DFT results

A Ga atom (bonded to 4 O; 3.40 Å from the defect) at an O vacancy holding one H (charge +1; as H on metal; the missing O was bonded to 2 In and 1 Zn; nearest metals In at 2.0 Å, In at 2.2 Å, Zn at 2.6 Å, Ga at 3.4 Å and Ga at 3.6 Å) in non-crystalline InGaZnO4 was studied in HSE06 on r2SCAN geometries (remark: such values missed their lab check; a learned potential made the glass; includes a lasting rearrangement of the glass; the sign means little, as η is near 1), where its NQCC C_Q for Ga-71 equals -15.3 MHz.
Within RPBE on r2SCAN geometries, one impact of a neutral 15 eV Ar atom on m-HfO2(-111) fluorinated to 18.3 F atoms/nm² (incident along the normal, aimed at a point 0.1 Å from the middle of the widest gap between the top atoms, on a line that passes 1.73 Å from F 1.0 Å above the top and 1.85 Å from F 0.3 Å above the top, slab at 0 K) (remark: not checked against measurements; one trajectory, not a mean; too near zero to tell its sign) is found to have an E_final − E_initial (relaxed slab + outgoing species at rest vs. untouched slab + free projectile) of -0.15 eV.
gaseous Hf(NH3) (name: amminehafnium) was studied in ωB97X-D3(BJ), where its q_Hirshfeld(Hf) equals -0.20 e, its Hirshfeld partial charge of the ammonia ligand equals 0.20 e, its integrated spin density on the Hf atom (Hirshfeld partitioning) equals 1.93 and its ammine ligand spin population (Hirshfeld) equals 0.07.
Within DFT-r2SCAN, a Zn atom (bonded to 4 O at 1.97 to 2.07 Å) in amorphous In-Zn oxide (In:Zn = 1:2) (defect-free, quenched sample 1) (remark: such values missed their lab check; a learned potential made the glass) is found to have a QCC C_Q for Zn-67 of -17.0 MHz and an asymmetry η_Q of the quadrupole coupling tensor of 0.35.
Within r2SCAN+rVV10, the reaction O-H* + HfCl4 → O-HfCl3* + HCl at a full inhibitor layer of (3-aminopropyl)triethoxysilane (bound by APTES + H* → SiC7H18NO2* + C2H6O; 1.4 per nm²) on non-crystalline SiO2 with 4.1 surface OH groups per square nanometer (1.45 nm² cell) (remark: not checked against measurements; one patch of a glass that a learned potential made; the slab has a lower form) is found to have an overall reaction energy, separated reactants to separated products of -0.54 eV.
CF3C2H4SH adsorbed on clean (0001) facet of Ru (1.01 nm² cell) was studied in r2SCAN+rVV10, where its change in the cell's dipole moment on adsorption (positive if its positive end points outward) equals 0.34 e Å, its Δφ on adsorption equals -0.61 eV, its ZPE correction to the adsorption energy equals 0.03 eV and its harmonic entropy change of adsorption, ΔS_ads(250 °C, 1 bar) equals -200 J/(mol K).
The reaction N-H* + SiH(NMe2)3 → N-SiH(NMe2)2* + HNMe2 (SiH(NMe2)3 = tris(dimethylamino)silane) on amorphous Si3N4 surface with 4.3 NH2 nm⁻² and 4.3 NH nm⁻² (1.16 nm² cell) was studied in optB88-vdW//r2SCAN+rVV10 (remark: r2SCAN+rVV10 missed its lab check on barriers; its edge-sharing tetrahedra may be unusually reactive; one patch of a glass that a learned potential made; the slab has a lower form), where its E_TS − E(separated reactants) equals 0.30 eV.
Sn on Si's site next to interstitial H in diamond cubic Si (Fd-3m) (net spin 1 μB at charge 0 and 0 μB at charge -1) was studied in HSE06 + one-dimensional multiphonon theory (remark: one charge is never the lowest (negative U); from an extrapolated curve; other routes probably dominate; such values missed their lab check badly, and real capture can be far faster), where its hole capture cross-section σ_p at 450 K via direct multiphonon emission, defect charge q = -1 before capture equals 1.2e-21 cm², its direct multiphonon hole capture coefficient at 300 K for the defect in charge state -1 equals 5.1e-16 cm³/s and its activation energy of the hole capture cross section near 300 K for charge state -1 equals 0.22 eV.
A pair made of interstitial hydrogen and silicon-site phosphorus (H_i–P_Si) in sinoite (disilicon dinitride oxide) (charge 0, C1 symmetry) was studied in RPBE at r2SCAN's lattice, where its H–P bond length at the defect equals 1.422 angstrom.
interstitial N at the coincidence interface of Al-terminated θ-CuAl2(001) with Ti(0001) (one solute atom per 1.08 nm², matched at 3:15 surface cells, rotated by 15°, Ti strained by 0.1% and -3.6%) was studied in DFT-r2SCAN (remark: not checked against measurements; an idealized interface, with no sites tried inside the Ti; the partner has distorted; the host has moments that may be an artifact; the interface was relaxed in a higher electronic state; may not be fully relaxed; the conductor would break within itself first), where its free-surface segregation energy from an interstitial site in bulk CuAl2 (negative if bound) (solute on the Ti fracture surface) equals -2.29 eV.
Within DFT-HSE06, a threefold-coordinated Ga atom with one dangling bond and three N neighbours, near the interface between Si3N4 and the polar faces of GaN (0.6 Å into the GaN from interface 1, the Ga face, (0001), of GaN against Si3N4) (remark: one site in one model; the defect moves or rebonds away from this site) is found to have a spin-only total magnetic moment of the supercell, charge state -1 of 0.00 μ_B, a d_min of the Ga atom (bond to N, q = -1) of 1.976 angstrom and an atomic charge of Ga in the intrinsic atomic orbital basis, charge state -1 of 0.56 e.
One NH3 molecule in amorphous SiN:H containing 20 at.% hydrogen (modeled as Si44N62H26) (at one cell's lowest site, centred 2.24 Å from the nearest atom of the undisturbed glass, closest contact N to Si 1.83 Å, at rest) was studied in r2SCAN+rVV10 (remark: the glass is a bond-switching model; bonds of the glass change; for the intact gas, which may also react with the glass), where its net Bader charge on the molecule equals -0.03 e, its max. bond length (molecule) equals 1.030 angstrom, its maximum displacement magnitude among the glass matrix atoms equals 0.86 angstrom and its E_strain (glass) equals 1.63 eV.